* Ba4TeO3 (space group Pm-3m): PBEsol+D3(BJ) (remark: doubtful: it includes the strain energy of another functional's geometry) energy of mixing ΔE_mix (reference states: BaO and BaTe, both in space group Fm-3m) 536.6 meV per atom